First-principles data

Calculations on ScTi2Zn3 (P4/mmm) with DFT-r2SCAN yield an enthalpy of formation of -0.28 eV/atom. Calculations on SrCu2GaAl (P4/nmm) with DFT-r2SCAN yield an enthalpy of formation of -0.25 eV/atom. With DFT-r2SCAN, we obtain for rhombohedral Au3F12La (R-3c) an enthalpy of formation of -2.02 eV/atom. With DFT-r2SCAN, we obtain for tetragonal F11Pd2Sr (I4/mcm) an enthalpy of formation of -1.93 eV/atom. With DFT-r2SCAN, we obtain for orthorhombic HfO3Rb2 (Cmcm) an enthalpy of formation of -2.70 eV/atom. Calculations on La2ZnRuO6 (P21/m) with DFT-r2SCAN yield an enthalpy of formation of -2.56 eV/atom. With r2SCAN+rVV10, we obtain for tetragonal Rb2Te4U (I4/mmm) an enthalpy of formation of -0.91 eV/atom. Calculations on orthorhombic BaIn2 (Imma) with DFT-r2SCAN yield an enthalpy of formation of -0.66 eV/atom. With DFT-r2SCAN, we obtain for tetragonal Ca3Cu2Zn (P4/mmm) an enthalpy of formation of -0.06 eV/atom. Calculations on CsAlTiO4 (Imm2) with DFT-r2SCAN yield an enthalpy of formation of -3.06 eV/atom. With r2SCAN+rVV10, we obtain for hexagonal Sb2SnY6 (P-62m) an enthalpy of formation of -0.90 eV/atom. With r2SCAN+rVV10, we obtain for monoclinic Br6SeSn4 (Cm) an enthalpy of formation of -0.73 eV/atom. Calculations on tetragonal FePrSi (P4/nmm) with DFT-r2SCAN yield an enthalpy of formation of -0.47 eV/atom. With r2SCAN+rVV10, we obtain for tetragonal Br6MgTl4 (P4/mnc) an enthalpy of formation of -1.16 eV/atom. Calculations on orthorhombic Fe6Pd5Rh (Immm) with DFT-r2SCAN yield an enthalpy of formation of -0.12 eV/atom. With r2SCAN+rVV10, we obtain for Rb3PaPu2S6 (C2/m) an enthalpy of formation of -1.90 eV/atom. Calculations on trigonal hydrogen hexacyanocobaltate(III) (P-31m) with DFT-r2SCAN yield an enthalpy of formation of 0.29 eV/atom. With DFT-r2SCAN, we obtain for tetragonal HfPd2Sn (P4/mmm) an enthalpy of formation of -0.63 eV/atom. With r2SCAN+rVV10, we obtain for C15H15AsMoO3Si (P-1) an enthalpy of formation of -0.17 eV/atom. With DFT-r2SCAN, we obtain for La3Pt6Zn2 (Im-3m) an enthalpy of formation of -1.01 eV/atom. Calculations on rhombohedral Au4Ir3La8Ni (R-3m) with DFT-r2SCAN yield an enthalpy of formation of -0.77 eV/atom. With r2SCAN+rVV10, we obtain for tetragonal Br4Cs2I2Ir (I4/mmm) an enthalpy of formation of -1.07 eV/atom. With DFT-r2SCAN, we obtain for orthorhombic Ga4NiV3 (Pmn21) an enthalpy of formation of -0.24 eV/atom. With DFT-r2SCAN, we obtain for Ca4PtAg (P4/mmm) an enthalpy of formation of -0.46 eV/atom. Calculations on EuNi(OH)2Cl2 (P3m1) with r2SCAN+U+rVV10 yield an enthalpy of formation of -1.60 eV/atom. Calculations on cubic Al7Cr (Fm-3m) with DFT-r2SCAN yield an enthalpy of formation of -0.06 eV/atom. Experiment gives Al7Cr (θ, C2/m) a formation enthalpy of -107 kJ/mol. With r2SCAN+rVV10, we obtain for triclinic Ag2Br8CePb (P-1) an enthalpy of formation of -1.10 eV/atom. Calculations on monoclinic strontium tetrafluoroborate (C2/m) with DFT-r2SCAN yield an enthalpy of formation of -3.47 eV/atom. Measurements on Sr(BF4)2 (phase not stated) find a formation enthalpy of -921 kcal/mol, or -3.63 eV/atom (298 K). Calculations on orthorhombic MoO5P (Fdd2) with r2SCAN+U yield an enthalpy of formation of -2.17 eV/atom. Calculations on Ba2Ag6ZnSn (R-3m) with DFT-r2SCAN yield an enthalpy of formation of -0.21 eV/atom. Calculations on CoNi5 (P-6m2) with DFT-r2SCAN yield an enthalpy of formation of 0.03 eV/atom. Calculations on orthorhombic CoMg2Y (Cmcm) with DFT-r2SCAN yield an enthalpy of formation of -0.01 eV/atom.